First-principles data

| formula | space group | theory | result |
|---|---|---|---|
| LiTiCoGe | F-43m | r2SCAN | cell volume per atom 12.1 Å³/atom |
| POF | P21 | r2SCAN+rVV10 | energy above the hull (EAH) 127 meV per atom; cohesion energy 4.46 eV atom⁻¹; calculated density 2.41 g/cm³ |
| Sn4SrSe6 | P1 | r2SCAN+rVV10 | n-type DOS effective mass 0.57 m_e; effective density of states in the conduction band at 300 K 1.1e+19 per cm³; energy separation to the next conduction band 0.72 eV; effective mass of a hole (m*h) 0.48 m_e; hole density-of-states effective mass 0.55 m_e; VB effective density of states at 300 K 1e+19 per cm³ |
| Zn5Cu2Rh | I4/mmm | r2SCAN | average Bader volume of Rh 17.4 Å3; average Bader volume of Cu 12.7 Å3; average Bader volume of Zn 12.2 Å3 |
| ZrTi2B6 | P6/mmm | r2SCAN | single-crystal elastic constant C11 633 GPa; single-crystal elastic constant C12 60.2 GPa; single-crystal elastic constant C13 111 GPa; single-crystal elastic constant C33 450 GPa; single-crystal elastic constant C44 251 GPa |
| C14H10ClN3S2 | P21 | r2SCAN+rVV10 | single-crystal elastic constant C44 5.8 GPa; single-crystal elastic constant C55 5.2 GPa; single-crystal elastic constant C66 10.2 GPa; single-crystal elastic constant C15 -0.4 GPa; single-crystal elastic constant C25 -0.8 GPa; single-crystal elastic constant C35 2.5 GPa |
| ScAgGa | Imm2 | r2SCAN | number of 3d electrons per scandium atom in filled states 1.8; occupied Sc 3d band center relative to the Fermi level -1.92 eV; number of 4d electrons per silver atom in filled states 9.7; occupied Ag 4d band center relative to the Fermi level -5.54 eV; number of 4s electrons per gallium atom in filled states 1.3; occupied Ga 4s band center relative to the Fermi level -6.73 eV |
| InZr6Mg | Pm-3 | r2SCAN | C_abs/V of a small sphere in water (400–700 nm) 17 μm²/μm³; C_abs/V of a small sphere in water (700–1350 nm) 3.9 μm²/μm³ |
| C9H16ClNO5 | P-1 | r2SCAN+rVV10 shifted to the HSE06 gap | absorption threshold for vertical transitions at α = 1 μm⁻¹ 4.75 eV; theoretical onset energy in excess of the band gap Eg 0.00 eV; absorption threshold for vertical transitions at α = 10 μm⁻¹ 4.82 eV; α at 589 nm (direct transitions only) 0.00 per μm; ideal solar cell efficiency for a 0.5 μm thick absorber with direct absorption only 0.0 % |
| InAu2Ba | P6_3/mmc | r2SCAN | abs(CQ) for In 235 MHz; highest ν_NQR(In) 39.1 MHz |
| MoCo3Ni4 | I4/mmm | r2SCAN | G-modulus 103 GPa; Young's modulus E 267 GPa; lateral contraction ratio ν 0.30; calculated density 9.43 g/cm³; incompressibility K 223 GPa; elastic anisotropy index Aᵁ 1.5 |
| Pt6NiFe2 | Fmmm | r2SCAN | cell volume per atom 14.2 Å³/atom |
| La5Rh2In | I4/mcm | r2SCAN | ωp 2.34 eV; Fermi velocity vF (rms) 2.77 ×10⁵ m/s; product of resistivity and mean free path 27.4 ×10⁻¹⁶ Ω m²; plasma frequency along the direction where it is lowest 1.86 eV; Drude plasma energy (maximum over directions) 2.54 eV; figure of merit ρλ along the optimal transport axis 23.7 ×10⁻¹⁶ Ω m² |
| PbCN2 | Pnma | r2SCAN+rVV10 | number of 2p electrons per nitrogen atom in filled states 3.9; occupied N 2p band centre relative to the VBM -3.62 eV |
| Co3VSe2S2 | Cmm2 | r2SCAN shifted to the HSE06 gap | refractive index na at 589 nm 4.18; real part of the refractive index for E ∥ b at 589 nm 4.00; index of refraction along c at a wavelength of 589 nm 4.30 |
| NbCdO3F | P2_1/m | r2SCAN | shortest Nb–O bond length 1.76 angstrom; shortest Nb–F bond length 2.13 angstrom; shortest Cd–O bond length 2.15 angstrom |